Calculated properties

We ran r2SCAN on VCr4Ga in C2/m and found that its per-atom electron population of the occupied Ga(4p) states is 2.6 and its occupied Ga 4p band center relative to the Fermi level is -3.09 eV. When tetragonal C$_{4}$H$_{6}$FN$_{3}$Zn in I$\bar{4}$2d is calculated with r²SCAN+rVV10, the per-atom electron population of the occupied Zn(3d) states is 10, the normalized first moment of the occupied Zn 3d projected density of states about the VBM is -3.89 eV, the per-atom electron population of the occupied C(2p) states is 2.7, the normalized first moment of the occupied C 2p projected density of states about the VBM is -4.52 eV, the per-atom electron population of the occupied N(2p) states is 3.6 and the normalized first moment of the occupied N 2p projected density of states about the VBM is -3.91 eV. We ran r²SCAN+rVV10 on orthorhombic PtSbTe in Pmn2$_{1}$ and found that its per-atom electron population of the occupied Te(5s) states is 1.9, its occupied Te 5s band center relative to the Fermi level is -12.33 eV, its per-atom electron population of the occupied Te(5p) states is 4.1 and its occupied Te 5p band center relative to the Fermi level is -4.22 eV. When monoclinic Sc$_{2}$Mn$_{4}$Al$_{3}$C$_{3}$ in C2/c is calculated with r2SCAN, the per-atom electron population of the occupied C(2p) states is 3.4 and the occupied C 2p band center relative to the Fermi level is -4.37 eV. We ran r2SCAN on tetragonal La$_{2}$Co$_{4}$Ge$_{3}$P in P4mm and found that its per-atom electron population of the occupied Ge(4s) states is 1.4, its occupied Ge 4s band center relative to the Fermi level is -9.07 eV, its per-atom electron population of the occupied Ge(4p) states is 3.0, its occupied Ge 4p band center relative to the Fermi level is -3.23 eV, its per-atom electron population of the occupied P(3p) states is 3.7 and its occupied P 3p band center relative to the Fermi level is -4.34 eV. We ran r2SCAN on orthorhombic ZnInON in Pmc2$_{1}$ and found that its per-atom electron population of the occupied O(2p) states is 5.1, its normalized first moment of the occupied O 2p projected density of states about the VBM is -3.70 eV, its per-atom electron population of the occupied N(2p) states is 4.5 and its normalized first moment of the occupied N 2p projected density of states about the VBM is -2.19 eV. When triclinic C$_{22}$H$_{28}$CuN$_{2}$O$_{10}$ in P$\bar{1}$ is calculated with r²SCAN+rVV10, the per-atom electron population of the occupied C(2p) states is 2.6, the normalized first moment of the occupied C 2p projected density of states about the VBM is -5.87 eV, the per-atom electron population of the occupied O(2p) states is 4.5 and the normalized first moment of the occupied O 2p projected density of states about the VBM is -4.42 eV. When tetragonal Ru$_{2}$TaSn in I4/mmm is calculated with r2SCAN, the per-atom electron population of the occupied Sn(5p) states is 2.7 and the occupied Sn 5p band center relative to the Fermi level is -4.71 eV.